Simulation summary

Formula	Space group	System	Theory	Remark	Result
tetragonal (P42/nmc) ZrO2 with Si on 3.12% of the cation sites	-	stress-free, one quasi-random Zr31SiO64 cell	r2SCAN+rVV10	-	mean Z* of Si 3.79 e; mean Z* of Zr 5.44 e; mean Z* of O -2.69 e
CH3CO on Al-terminated RuAl(100)	-	-	rev-vdW-DF2	-	shortest C–Al bond length between adsorbate and surface 2.07 Å; shortest O–Al bond length between adsorbate and surface 1.94 Å; internal C-H bond length of the adsorbate 1.10 Å; C–C bond length in the adsorbate 1.50 Å; internal C-O bond length of the adsorbate 1.29 Å
slab model of the tetragonal HfO2 (110) surface (P42/nmc, free-standing, 6 cation layers)	-	orientation given for a 3.6 × 3.6 × 5.2 Å bulk cell, each surface carrying 4 adsorbed H2O per 26 Å²	HSE06 on r2SCAN+rVV10 geometries	not checked against measurements; some molecules are loosely bound and turn easily; sensitive to the arrangement of H; the k-mesh can miss a band edge	energy from the valence band maximum to the vacuum level (average of both surfaces) 7.29 eV; electron affinity χ (two-surface average) 1.21 eV; theoretical Eg (counting any surface states) 6.09 eV
Si(CH3)2F–OSiH3 in an aqueous environment	-	starting structure, before any attack on the bond at the dash	ωB97M-V/SMD//B3LYP-D4	-	Wiberg bond order (WBO) of the silicon–oxygen bond to the leaving group 0.74; IAO partial charge of the central Si 1.80 e; IAO atomic charge on the departing O atom -1.01 e; ε_HOMO -10.592 eV; orbital energy of the possibly diffuse LUMO 0.923 eV
gas-phase reaction Te(hmds)2 → Te(hmds) + hmds	-	hmds: bis(trimethylsilyl)amido	ωB97M-V//PBE0-D3(BJ)	not checked against measurements	BDE_298 241.5 kJ mol⁻¹; Gibbs free energy change of the reaction at 298 K and 1 bar 166 kJ mol⁻¹; Gibbs free energy change of the reaction at 500 K and 1 bar 115 kJ mol⁻¹; Gibbs free energy change of the reaction at 700 K and 1 bar 64 kJ mol⁻¹
amorphous Al2O3 surface with an OH density of 7.2 nm⁻²	-	reaction O-H* + Ru(cymene)(chd) → O-Ru(cymene)(chd·H)* (Ru(cymene)(chd) = (1,3-cyclohexadiene)(p-cymene)ruthenium), supercell area 1.11 nm², p_gas = 10 Pa	transition-state theory on r2SCAN+rVV10	this method missed its lab check on sticking probabilities; a lower path may exist; crowded by its periodic images; one patch of a glass that a learned potential made; the saddle may be that of another motion; the slab has a lower form	base-10 logarithm of the reverse rate coefficient in s⁻¹ at 250 °C 10.3
gaseous HfCl3(OCH2CF3)	-	name: trichloro(2,2,2-trifluoroethoxo)hafnium	PBE0-D3(BJ)//ωB97X-D3(BJ)	not checked against measurements	vertical IE 11.12 eV; adiabatic ionisation potential (AIP) for forming the rearranged cation 10.56 eV; vertical electron affinity (VEA) 0.19 eV; adiabatic electron affinity (EA_a) 0.91 eV; anion VDE 2.46 eV
Sc2Ni2Sn	P4/mbm, no. 127	r2SCAN lattice parameters and atomic positions	LAK + Boltzmann transport with a constant mean free path	the same calculation in r2SCAN missed its lab check; the mean Hall coefficient's sign depends on the scattering that is assumed; so anisotropic that a polycrystal's value can lie far from the mean	Hall carrier density at 295 K from the absolute value of the average Hall coefficient 2.38 ×10²² cm⁻³; Hall mobility per nm of mean free path at 295 K 2.13 cm2/V·s